With HSE06, we obtain for the nitrogen vacancy with an added hydrogen atom near the interface of Si3N4 deposited on the polar faces of Al0.25Ga0.75N (1.4 Å into the amorphous Si3N4 from interface 2, the N face, (000-1), of Al0.25Ga0.75N against Si3N4) (remark: one site in one model; the passivant doesn't stay bonded at the defect; binding against interstitial H probably comes from the glass's unlike sites, not an attraction; its depth differs with its charge; not checked against measurements) an EB for H relative to H_i 5.7 Å into a-Si3N4 (EF at Al0.25Ga0.75N midgap, EB > 0 bound) of 1.34 eV.